Within r²SCAN on HSE06 geometries, Ag on Si's site in alpha-quartz SiO2 in P3221 (charge -2, spin 1/2, about C2 symmetry, nucleus: O with 1 Si at 1.56 Å and 1 Ag at 1.99 Å, 1.99 Å from the atom with the most spin, mean of 2 alike) (remark: the sign means little, as η is near 1) is found to have an oxygen-17 quadrupole coupling constant (QCC) of -3.36 MHz.

Within r²SCAN on HSE06 geometries, molybdenum in an interstitial position in m-HfO2 (charge -3, spin 1/2, about C1 symmetry, nucleus: O with 4 Hf at 2.17 to 2.28 Å and 1 Mo at 2.23 Å, 2.23 Å from the atom with the most spin) (remark: this charge is never the stable one) is found to have an oxygen-17 quadrupole coupling constant (QCC) of -1.42 MHz and a N↑ − N↓ in the atom's Voronoi cell of 0.029 electrons.